Simulation summary

compound; space group; system; functional; result
CoPt2Ni3GeSi5; Pmm2; -; MACE-MPA-0 (machine-learned potential); lowest zone-center optical phonon frequency (negative if imaginary) 52.64 cm⁻¹
tetragonal Cs2MnF4 (cesium tetrafluoromanganate(II)); I4/mmm, tetragonal; -; WC; formation energy per atom -2.9 eV per atom
trigonal Rh3Zn2Sb; P-3m1, trigonal; -2.4% uniaxial strain along [11-20]; LAK; computed energy gap 0.0 eV
cubic Pt7Pb; Fm-3m, cubic; +1% biaxial strain in the (110) plane; SevenNet-0 (machine-learned potential); volume 17 A^3/atom